Simulation summary

Calculations on rhombohedral Co2RhIr3 (R-3m) with DFT (r2SCAN) yield a DOS at E_F with SOC of 1.07 per eV per atom and a cohesive energy with SOC of 5.58 eV/atom.
Calculations on C18S2F10 (P-1) with r2SCAN+rVV10 yield a density-of-states mass of conduction electrons of 3.0 m_e, a N_c at 300 K of 1.3e+20 cm⁻³, an energy distance from the lowest conduction band to the next of 0.45 eV, a hole eff. mass of 5.1 m_e, a hole density-of-states effective mass of 5.9 m_e and an effective density of states in the valence band at 300 K of 3.6e+20 cm⁻³.
With DFT (r2SCAN), we obtain for tetragonal Ta8Ni (I4/mmm) a minimum Ta–Ni interatomic distance of 2.78 Å and a d_NN(Ta–Ta) of 2.80 Å.
With DFT (r2SCAN), we obtain for trigonal Ti4In2ON (P-3m1) a bulk modulus B of 152 GPa.
With DFT (r2SCAN), we obtain for orthorhombic Zr3NiS (Pnma) a ⟨V_Bader⟩(Zr) of 16.6 Å³, a ⟨V_Bader⟩(Ni) of 21.6 Å³ and a ⟨V_Bader⟩(S) of 21.3 Å³.
Calculations on orthorhombic La2Ni9Si (Cmmm) with DFT (r2SCAN) yield a modulus of rigidity (G) of 62.3 GPa, an elastic modulus (E) of 164 GPa, a Poisson ratio of 0.32, a crystal density of 8.24 g cm⁻³, a B of 148 GPa and an elastic anisotropy index Aᵁ of 0.21.
With r2SCAN+rVV10, we obtain for C17H11Cl6NO4 (P-1) a heat of formation of -0.23 eV/atom.
Calculations on monoclinic Na2PtIr2S6 (C2/m) with DFT (r2SCAN) yield a density-of-states mass of conduction electrons of 2.2 m_e, a N_c at 300 K of 8.3e+19 cm⁻³, an energy distance from the lowest conduction band to the next of 0.31 eV, a hole eff. mass of 1.3 m_e, a hole density-of-states effective mass of 5.0 m_e and an effective density of states in the valence band at 300 K of 2.8e+20 cm⁻³.
Calculations on orthorhombic Hf3Cu4Ga4 (Immm) with DFT (r2SCAN) yield a heat of formation of -0.41 eV/atom.
Calculations on orthorhombic La4GaCBi (Cmcm) with DFT (r2SCAN) yield a heat of formation of -0.62 eV/atom.
Calculations on monoclinic RbSm(CO3)2 (C2/c) with DFT (r2SCAN) yield a Rb 4p orbital occupancy per atom of 6.0, an occupied Rb 4p band center relative to the valence band maximum of -8.70 eV, a Sm 5d orbital occupancy per atom of 1.2, an occupied Sm 5d band center relative to the valence band maximum of -3.91 eV, a C 2p orbital occupancy per atom of 1.4 and an occupied C 2p band center relative to the valence band maximum of -5.78 eV.
With r2SCAN+U, we obtain for orthorhombic ZnV3O8 (Iba2) an average Bader charge of Zn of 1.46 e, an average Bader charge of V of 2.28 e and an average Bader charge of O of -1.04 e.
Calculations on rhombohedral KTc(PO4)2 (R-3) with DFT (r2SCAN) yield a net magnetization of 0.17 Bohr magnetons per atom.
Calculations on rhombohedral Ba3Sr3NbO8 (R-3m) with DFT (r2SCAN) yield a net magnetization of 0.05 Bohr magnetons per atom.
With DFT (r2SCAN), we obtain for Ta2Au (I4/mmm) a heat of formation of -0.10 eV/atom.
With r2SCAN+rVV10, we obtain for hexagonal Lu6MoSb2 (P-62m) a ρλ figure of merit along the worst transport axis of 180 ×10⁻¹⁶ Ω m².